trigonal Sn5Ge3Si4 (space group P3m1), antimony-on-tin substitution (site 4 of 5), Sb doping level: 20% by r²SCAN => computed electronic gap between occupied and empty levels 0.000 eV
orthorhombic Sr5Ca intermetallic (space group Pmmn), (010) face, film 6.2 angstroms in thickness by HSE => computed band-gap energy 0.00 eV